According to r2SCAN, the (011) surface plane of monoclinic Ca(BrO3)2·H2O [P21/c] has a specific surface energy of 0.33 J m⁻².

According to r²SCAN+rVV10, the (102) surface plane of tetragonal MgBeTe2 [I-42d] has a specific surface energy of 0.48 J m⁻².

According to r2SCAN, the (012) surface plane of orthorhombic LaNi3In6 [Pmmn] (spin-restricted) has a specific surface energy of 1.03 J m⁻².

At the r²SCAN+rVV10 level, the (110) surface plane of orthorhombic NiPdSi2 [Pmc21] (spin-restricted) shows a specific surface energy of 1.69 J m⁻².

According to r2SCAN, the (110) surface plane of orthorhombic LaYO3 has a specific surface energy of 1.32 J m⁻².

At the r2SCAN level, the (111) surface plane of cubic NiIrSi [F-43m] (spin-restricted) shows a specific surface energy of 2.08 J m⁻².

At the r2SCAN level, the (001) surface of Gd3GaO [Pnma] shows a specific surface energy of 1.07 J m⁻².

At the r2SCAN level, the (40-1) surface plane of monoclinic NbMo4 [C2/m] shows a specific surface energy of 2.91 J m⁻².

At the r2SCAN level, the (01-12) surface plane of trigonal ordered Ge0.5Si0.5O2 [P3121] shows a specific surface energy of 1.02 J m⁻².

At the r2SCAN level, the (021) surface plane of monoclinic Ag2SiSe3 [Cc] shows a specific surface energy of 0.32 J m⁻².

According to r2SCAN, the (212) surface of AgCdSeF [Pmma] (remark: perhaps lowered by a distortion) has a specific surface energy of 0.14 J m⁻².

At the r2SCAN level, the (11-24) surface of Ba3(BO3)As [P63/mmc] shows a specific surface energy of 0.69 J m⁻².

According to r²SCAN+rVV10, the (10-11) surface plane of rhombohedral GaC3NH12 [R3m] has a specific surface energy of 0.22 J m⁻².

According to r²SCAN+rVV10, the (112) surface plane of monoclinic CaH2P2O7 [C2/c] has a specific surface energy of 0.56 J m⁻².

At the r2SCAN level, the (110) surface plane of monoclinic Ag2HgSiSeS3 [Pc] shows a specific surface energy of 0.21 J m⁻².

At the r²SCAN+rVV10 level, the (001) surface plane of orthorhombic PrPS [Pnma] shows a specific surface energy of 0.70 J m⁻².

At the r²SCAN+rVV10 level, the (11-20) surface plane of rhombohedral ordered MgSe0.5S0.5 [R3m] shows a specific surface energy of 0.67 J m⁻².

At the r2SCAN level, the (01-1) surface of AgV2O6 [P-1] shows a specific surface energy of 0.50 J m⁻².

At the r2SCAN level, the (100) surface of HoBiS3 [Pnma] shows a specific surface energy of 0.29 J m⁻².

According to r2SCAN, the (2-1-16) surface plane of rhombohedral Ba6PtCu [R-3] has a specific surface energy of 0.39 J m⁻².

According to r2SCAN, the (112) surface plane of orthorhombic ScCuSi [Pnma] has a specific surface energy of 1.68 J m⁻².

According to r2SCAN, the (001) surface plane of triclinic FeC3O3S [P-1] (spin-restricted) has a specific surface energy of 0.02 J m⁻².

At the r2SCAN level, the (100) surface plane of tetragonal Be2PbSiAs4 [I-4] shows a specific surface energy of 0.82 J m⁻².

According to r2SCAN, the (100) surface plane of cubic In4GeS4 [Pa-3] has a specific surface energy of 0.61 J m⁻².

At the r2SCAN level, the (201) surface plane of tetragonal ZrMn4Si2 [P42/mnm] shows a specific surface energy of 1.96 J m⁻².

According to r²SCAN+rVV10, the (0001) surface plane of rhombohedral Sn2Te3 [R-3m] has a specific surface energy of 0.18 J m⁻².

At the r2SCAN level, the (0001) surface of Sc6Zr2O [P-3m1] shows a specific surface energy of 1.36 J m⁻².

According to r2SCAN, the (0001) surface of ilmenite CdTiO3 [R-3] has a specific surface energy of 0.85 J m⁻².

According to r2SCAN, the (001) surface plane of monoclinic CaMg3Zn [P21/m] has a specific surface energy of 0.71 J m⁻².

According to r2SCAN, the (11-20) surface plane of hexagonal La3BeCrS7 [P63] has a specific surface energy of 0.80 J m⁻².

At the r²SCAN+rVV10 level, the (10-17) surface plane of rhombohedral Sb4Te2S [R-3m] (remark: perhaps lowered by a distortion) shows a specific surface energy of 0.45 J m⁻².

At the r2SCAN level, the (100) surface plane of monoclinic Ca2Au7Al3 [P2/m] shows a specific surface energy of 0.82 J m⁻².